With DFT-PBEsol, we obtain for Pb2HfZrO6 in Fm-3m a frequency of the lowest Γ-point optical mode (negative values denote imaginary frequencies) of -178.0 cm-1.
With DFT-PBE, we obtain for CoFeNi2 in P4mm a ΔHf of 0.0 eV atom⁻¹.